Task: estimate the PBE0-D3(BJ)/SMD//B3LYP-D4 result for HF$_{2}$⁻-mediated Si–Si scission of SiH$_{3}$-SiH$_{3}$ (a cluster representing silicon) in aqueous medium (extra explicit waters: 3, etchant: 1 M, mechanism: associative) (remark: this method missed its lab check; in ωB97M-V/SMD it lies below a neighboring minimum, so is no barrier from that side).
Answer: third transition-state free energy at 25 °C for silicon–fluorine bond formation with hydrogen transfer, referenced to infinitely separated reactants 96.5 kJ/mol and fourth transition-state free energy with respect to infinitely separated reactants (2 hydrogen transfers, 25 °C) 88.0 kJ/mol

Q: What does PBEsol give for Cr-substituted AlN in the layered hexagonal phase, kept flat, with Cr at 8.33% cation-site occupancy (σ = 0, single SQS configuration, Al$_{44}$Cr$_{4}$N$_{48}$) (remark: not checked against measurements)?
A: The relative energy with respect to the wurtzite phase is 121.3 meV per formula unit.

Task: estimate the r2SCAN ΔSCF on r2SCAN+rVV10 geometries result for an S atom (bonded to 3 Ir of the surface) of reacted COS (split into CO (on Ir) and S (on Ir)) on pristine Ir(111) (at a coverage of 0.98/nm²) (remark: its lab check passed, but had no case like this; other products may be lower).
Answer: Fermi-referenced S 2p3/2 XPS binding energy calibrated to a single measured peak 161.98 eV

Task: estimate the ωB97X-D3(BJ) result for gaseous TaF4(OiPr)⁻ (doublet, anion of: tetrafluoro(isopropoxo)tantalum).
Answer: maximum F-Ta-O angle 116 deg